Computed values

Ti6P2N (space group #12) | r2SCAN (remark: metallic, and in good metals electrons carry most of the heat) | K/μ: 1.75 | longitudinal sound velocity v_L: 7.87 km s⁻¹ | shear sound velocity: 4.48 km s⁻¹ | average sound speed v_avg: 4.98 km s⁻¹ | θ_D: 618 K | minimum lattice thermal conductivity: 1.6 W/(m·K)
NiTeSe2 (space group #166) | r2SCAN | relative change in magnetic moment per unit volumetric strain, (dM/M)/(dV/V): 1.55 | bulk modulus: 67.2 GPa
Ag2NiO2 (space group #12) | r2SCAN | silver 4d density of states at the Fermi energy per eV per silver atom: 0.048 | nickel 3d density of states at the Fermi energy per eV per nickel atom: 0.56 | oxygen 2p density of states at the Fermi energy per eV per oxygen atom: 0.34
Ti2NbCu2Zn5 (space group P4/mbm) | r2SCAN | mean Bader charge on titanium atoms: 1.30 e | mean Bader charge on niobium atoms: 0.53 e | mean Bader charge on copper atoms: -0.73 e | mean Bader charge on zinc atoms: -0.33 e
tetragonal Rb2KInF6 | r2SCAN | m_h (∥ ab): 6.2 m_0 | hole eff. mass (c direction): 8.9 m_0
C12H12N2 (space group P-1) | r²SCAN+rVV10 | m_n* at 29° to the bc-plane normal: 2.5 m_0 | electron effective mass at 8° from [10−1]: 2.7 m_0 | effective electron mass along a direction 5° from [010]: 12 m_0
Cu2InTeS2 (space group #9) | r2SCAN | V/N: 22.4 Å3/atom
La2MgAg3Al4 (space group #115) | r2SCAN | mean Bader charge on lanthanum atoms: 1.48 e | mean Bader charge on magnesium atoms: 1.42 e | mean Bader charge on silver atoms: -1.91 e | mean Bader charge on aluminum atoms: 0.34 e